Computed values

With r2SCAN, we obtain for La₃NaGeS₃ [I4₁32] a magnetic moment of 0.0 μ_B/atom.
Calculations on L12 Al₃Lu with r2SCAN yield a magnetic moment of 0.0 μ_B/atom.
With r2SCAN, we obtain for Li2AcInSe4 [P3121] a magnetic moment of 0.0 μ_B/atom.
With HSE06, we obtain for Pd₂PBr [P4̄m2] a magnetic moment of 0.0 μ_B/atom.
With r2SCAN+rVV10, we obtain for NbTa₂Sn₃S₆ [P6₃] a magnetic moment of 0.0 μ_B/atom.
With r2SCAN, we obtain for Pd₂HfMg₂ [I4/mmm] a magnetic moment of 0.0 μ_B/atom.
With r2SCAN+rVV10, we obtain for Mg₄As₂Te [Fd3̄m] a magnetic moment of 0.0 μ_B/atom.
Calculations on RuSn₂CaBa₃O₁₀ [P1̄] with r2SCAN (remark: the magnetic order is undecided) yield a magnetic moment of 0.1 μ_B/atom.
With r2SCAN, we obtain for Al₈Ca₃Na₂Te₁₆ [P222] a magnetic moment of 0.0 μ_B/atom.
With r2SCAN+rVV10, we obtain for Ga₇Se₁₀ [I4̄] a magnetic moment of 0.0 μ_B/atom.
Calculations on Hf₁₃AuZn₁₄O₄₂ [P1] with HSE06 (remark: the magnetic order is undecided) yield a magnetic moment of 0.0 μ_B/atom.
Calculations on YLiGe [Pnma] with r2SCAN yield a magnetic moment of 0.0 μ_B/atom.
Calculations on NdTa3O9 [Pmc21] with r2SCAN (remark: 4f moments left out) yield a magnetic moment of 0.0 μ_B/atom.
With HSE06+D3, we obtain for lead selenide (PbSe) [Cmcm] a magnetic moment of 0.0 μ_B/atom.
With r2SCAN, we obtain for Al₂Cu₃ [Cmcm] a magnetic moment of 0.0 μ_B/atom.
With r2SCAN+U, we obtain for Co₃CaAs₈O₁₆ [P4̄b2] a magnetic moment of 0.0 μ_B/atom.
With r2SCAN+rVV10, we obtain for InPb₂Te₂I [Immm] a magnetic moment of 0.0 μ_B/atom.
Calculations on In2Si4O9 [P63/m] with r2SCAN yield a magnetic moment of 0.0 μ_B/atom.
Calculations on PbAs₂O₆ [P2₁/m] with r2SCAN yield a magnetic moment of 0.0 μ_B/atom.
With r2SCAN+rVV10, we obtain for Ni2AlSe4 [R-3m] a magnetic moment of 0.0 μ_B/atom.
With r2SCAN, we obtain for Rh₂DyB₂ [I4/mmm] (remark: 4f moments left out) a magnetic moment of 0.0 μ_B/atom.
Calculations on Mo₇Mg₃O₂₄ [Pc] with r2SCAN+U yield a magnetic moment of 0.0 μ_B/atom.
With r2SCAN+U, we obtain for orthorhombic yttrium orthoferrite [Pnma] a magnetic moment of 0.0 μ_B/atom.
Calculations on AgPb2Nb3O10 [Cm] with HSEsol yield a magnetic moment of 0.0 μ_B/atom.
Calculations on Nd₅NSe₄ [P1̄] with r2SCAN (remark: 4f moments left out) yield a magnetic moment of 0.0 μ_B/atom.
With r2SCAN, we obtain for TaSiSb [P4/nmm] a magnetic moment of 0.0 μ_B/atom.
With r2SCAN+rVV10, we obtain for magnesium scandium selenide (MgSc₂Se₄) [R3m] a magnetic moment of 0.0 μ_B/atom.
Calculations on Mo₂Li₆Te₃Se₄ [C2] with r2SCAN+rVV10 yield a magnetic moment of 0.0 μ_B/atom.
Calculations on Li2ZnGeS4 [Pmn21] with r2SCAN yield a magnetic moment of 0.0 μ_B/atom.
With HSE06, we obtain for SiB₄O₈ [I4̄] a magnetic moment of 0.0 μ_B/atom.
With r2SCAN, we obtain for AlBeMnMo₂Nb₂Si [P4/mbm] a magnetic moment of 0.0 μ_B/atom.
Calculations on CaYPd6B [R-3m] with r2SCAN yield a magnetic moment of 0.0 μ_B/atom.